Within LDA, SiSSe [P21/c, No. 14] (under uniaxial strain of -1% in the [001] direction) (remark: doubtful) is found to have a directionally averaged hole effective mass (harmonic mean) of 1.799 m0.